{"formula": "Rh3NiZn4", "sg": "P4/mmm", "case": "Au substituting for Rh (8-fold site), 1 in 12", "xc": "HSE03", "remark": "doubtful", "density of states within about 0.4 eV of the Fermi level [states/eV per atom]": 0.332}
{"formula": "PuRu3C", "sg": "Pm-3m", "xc": "vdW-DF2", "density of states within about 0.4 eV of the Fermi level [states/eV per atom]": 1.282, "spin polarisation near the Fermi level [%]": 65.31, "largest spin moment on one atom [μB]": 4.404}